Calculated properties

When an ordered monolayer of the phosphonic acid C12H24F3O3P (R-PO(OH)2 → RPO3H* + H*, R = 12,12,12-trifluorododecyl, H* on a surface anion) on bare monoclinic ZrO2(-111) (2.25 molecules per nm², 1 per cell) is calculated with r²SCAN+rVV10 on rev-vdW-DF2 geometries (remark: not checked against measurements; protons moved, so the layer isn't quite the equation's product), the reaction energy per molecule (from the uncoated surface and the gas, negative if favourable) is -4.63 eV.
We ran LAK on r²SCAN geometries on a Ga atom (with a share of the trapped electrons; neighbours O at 1.88, 1.89 and 1.90 Å; nearest metal In at 2.73 Å; 1.61 Å from the defect) at an O vacancy (charge 0; the missing O was bonded to 2 In and 1 Ga; nearest metals Ga at 1.6 Å, In at 1.8 Å, In at 2.5 Å, In at 3.3 Å and In at 3.5 Å) in a-In–Ga–Zn–O with cation ratio In:Ga:Zn = 4:1:1 (remark: such values missed their lab check; a learned potential made the glass) and found that its quadrupole coupling C_Q of ⁷¹Ga is 10.6 MHz and its field-gradient asymmetry η is 0.65.
We ran r²SCAN+rVV10//rev-vdW-DF2 on the reaction Ta(NH3)Cp(CO)4* → TaCp(CO)4* + NH3* on N-terminated ε-TaN(10-11) (remark: the same calculation in rev-vdW-DF2 missed its lab check) and found that its activation barrier from the adsorbed reactant is 0.81 eV.
When Si substituting for Co at the coincidence interface of Si-terminated CoSi2(111) with Ta-terminated WC-type TaN(0001) (TaN strained -2.2% and -2.2% to fit a 7:12 surface-cell match at 10.9°, antisite density one per 0.86 nm²) is calculated with r²SCAN (remark: not checked against measurements; an idealized interface, with no sites tried inside the TaN; the conductor would break within itself first), the free-surface segregation energy from a substitutional site in bulk CoSi2 (negative if bound) (antisite atom on the TaN fracture surface) is -0.95 eV.
We ran r²SCAN+rVV10 on the band of the O-H stretch of weakly hydrogen-bonded OH bonded to Si (the lower in wavenumber of 2 such; one mode per cell) at the reacting site before the step O-HfI3* + NH3 → O-HfI2(NH2)* + HI (earlier: HfI4 binds at O-H and loses I as HI) on α-cristobalite SiO2(101) with 4.9 single silanols per nm² (1.6 nm² cell) (remark: not checked against measurements) and found that its infrared intensity (per cell, field normal to the surface) is 120 km/mol.
We ran RPBE on the Σ17 (410)[001] symmetric tilt grain boundary in fcc Cu (0 K tensile test normal to the GB at fixed cross section, bicrystal model with 54 sites, 3.6 Å smallest width and 12 Å GB spacing, plane waves up to 450 eV, elongation relative to the clean bicrystal, tension positive) (remark: not fully relaxed) and found that its normal stress (at 15% strain) is 7.4 GPa.
We ran harmonic transition-state theory on r²SCAN+rVV10//rev-vdW-DF2 on the dissociative step H2* → 2 H* on the Rh(211) slab precovered to 2.2 MeCp nm⁻² (A = 1.78 nm²) (remark: the same calculation in rev-vdW-DF2 missed its lab check on clean surfaces' barriers; an adsorbed state may be short-lived; it may split as it lands; no saddle, as the path falls straight to the products; the slab's lower magnetic state isn't used) and found that its log10 of the forward rate constant in s⁻¹ (200 °C) is 12.8, its log10 of the forward rate constant in s⁻¹ (300 °C) is 12.8 and its log10 of the forward rate constant in s⁻¹ (400 °C) is 12.8.
We ran r²SCAN-D4/SMD//B3LYP-D4 on the aqueous Si(OSiH3)F2-OSiH3 + F⁻ reaction (Si–O cleavage, SiO2 cluster model) (no extra explicit H2O, [etchant] = 1 M, associative mechanism) (remark: this method missed its lab check; with so few waters the separated reactants lie too high, so the etchant seems too reactive) and found that its Gibbs energy of the reactant complex relative to the separated reactants (25 °C) is 13.7 kJ/mol, its Gibbs energy of the first transition state relative to the separated reactants (Si-F forms, 25 °C) is 20.1 kJ/mol, its Gibbs energy of the intermediate relative to the separated reactants (adduct, 25 °C) is -98.1 kJ/mol and its Gibbs energy of the product complex relative to the separated reactants (25 °C) is 20.2 kJ/mol.
When an additional zinc atom in an amorphous SiBCN matrix containing 8% hydrogen (net charge 0, mean of per-cell minimum-energy sites) is calculated with PBEsol on r²SCAN geometries (remark: not checked against measurements; the glass is a bond-switching model; the guest binds to a flaw of the glass in some cells; the glass settled further in some cells), the solution energy (against bulk Zn) is -0.64 eV and the solution energy (against a free Zn atom) is -2.22 eV.
We ran HSE06-D3//r²SCAN+rVV10 on clean monoclinic HfO2(-111) substrate after InCl3 adsorption (associative (non-dissociative) adsorption at 0.76 nm⁻²) (remark: not checked against measurements; counts from the monomer, though the vapour can be largely dimers) and found that its adsorption energy (negative if bound) is -3.16 eV.
We ran r²SCAN+rVV10//rev-vdW-DF2 on Pt(CH3)F5_ads on platinum (111) (remark: the same calculation in rev-vdW-DF2 missed its lab check) and found that its formation energy (against Pt(s), CH4(g), HF(g) and H2(g)) is 3.86 eV.
We ran RPBE on r²SCAN geometries on one impact of a neutral 25 eV Ar atom on W(110) with 14.2 nm⁻² of F added to the clean surface (incident normal to the surface, aimed at a point 0.1 Å from the highest W atom, on a line 1.27 Å from F 1.6 Å above the top and 1.48 Å from F 1.6 Å above the top, slab at 0 K, at the time of maximum force acting on the projectile) (remark: not checked against measurements; one trajectory, not a mean) and found that its potential energy (relative to the slab at rest and the projectile far away) is 15.30 eV.